amorphous Zn2SiO4, reaction Zn-O + H2 → Zn-H + H-O of one molecule with one Zn-O bond, at one 1.87 Å bond picked as typical, with the attacked Zn bonded to 4 O, and the leaving O to 1 Si and 2 Zn at angles of 111° and 127° to the bond, at the transition state by r²SCAN+rVV10 (remark: a learned potential made the glass; reducing the cations instead may be far more favourable) => QTAIM charge of the attacked Zn center 1.25 e, Bader charge of the leaving oxygen -1.44 e, Bader charge of the molecule's attacking hydrogen -0.33 e, Bader charge q(H) of the transferred atom 0.44 e